Ni2PtFe (I-4m2, No. 119) was studied in r2SCAN, where its density of electronic states g(E) within roughly 0.2 eV on either side of the Fermi level equals 0.850 states/eV per atom, its mean Fermi speed equals 2.841 10⁵ m/s, its spin polarisation near the Fermi level equals -66.45 % and its highest spin moment of any atom equals 3.276 Bohr magnetons. Pb3SnS2Se2 (C2/m) was studied in HSE06, where its calculated bandgap energy equals 0.50 eV. The (100) surface of Ni7In3 (C2/m) (6.5 Å film) was studied in r²SCAN+rVV10, where its vacuum work function equals 4.33 eV. AlGa4N2As3 (Cm, No. 8) was studied in r2SCAN, where its calculated bandgap energy equals 0.00 eV.